rev-vdW-DF2 predicts that a 2-atom Rh cluster on bare Si0.5Ge0.5(100), with buckled dimers (p(2×2)) (most stable isomer identified, with any surface reaction) (remark: the same calculation in r2SCAN+rVV10 missed its lab check; an atom lies within the surface; includes the cost of raising sunken adatoms to the surface; it reacts with the surface, and a lower structure may well be missing) has an island binding energy per atom with respect to well-separated adatoms (> 0 if bound) of 0.15 eV.

PBEsol predicts that a 5-atom iridium cluster adsorbed on the α-cristobalite SiO<sub>2</sub>(101) surface bearing 2.4 trimethylsiloxy and 2.4 OH groups per nm² (most favorable adsorption geometry found, cluster unreacted with the surface) (remark: the same calculation in r2SCAN+rVV10 missed its lab check; may include a change of the surface itself; an atom lies within the surface; rests on an intact structure that is metastable against reacting with the surface; a cluster reacted with the surface in this method; the flat form isn't level) has an island binding energy per atom with respect to well-separated adatoms (> 0 if bound) of 2.34 eV, a dissociation energy for loss of one atom as an isolated adatom of 2.89 eV, a per-atom energy with the bulk metal as zero of 3.43 eV, an energy released per atom on forming the adsorbed cluster from free gas-phase atoms (positive if exothermic) of 4.94 eV and a fragmentation energy into adsorbed clusters of 3 and 2 atoms of 4.87 eV.

PBEsol predicts that a 5-atom Pd cluster on bare GaN(10-10) (lowest form found, unreacted with the surface) (remark: the same calculation in r2SCAN+rVV10 missed its lab check) has an island binding energy per atom with respect to well-separated adatoms (> 0 if bound) of 0.61 eV, a dissociation energy for loss of one atom as an isolated adatom of 1.29 eV, a per-atom energy with the bulk metal as zero of 0.96 eV, an energy released per atom on forming the adsorbed cluster from free gas-phase atoms (positive if exothermic) of 3.49 eV and a fragmentation energy into adsorbed clusters of 3 and 2 atoms of 1.57 eV.

r²SCAN+rVV10 gives Mg_6 cluster on Si(111):H with each top-layer Si atom bonded to one H (most favorable adsorption geometry found, cluster unreacted with the surface) (remark: this method missed its lab check; a larger cell may hold a lower, longer shape) an island binding energy per atom with respect to well-separated adatoms (> 0 if bound) of 0.49 eV, a per-atom energy with the bulk metal as zero of 1.22 eV, an energy released per atom on forming the adsorbed cluster from free gas-phase atoms (positive if exothermic) of 0.60 eV and a fragmentation energy into adsorbed clusters of 3 and 3 atoms of 1.23 eV.